| Compound | Case | Theory | Remark | d_C-H [angstrom] | d_C-Si [angstrom] |
|---|---|---|---|---|---|
| (101) surface of α-cristobalite SiO2 bearing 2.4 trimethylsiloxy and 2.4 OH groups per square nanometer | surface C atom (bonded to 3 H and Si; 1.9 Å below the surface's top heavy atom; one of 2 alike) | r²SCAN+rVV10 | one of several forms of this termination | 1.09 | 1.86 |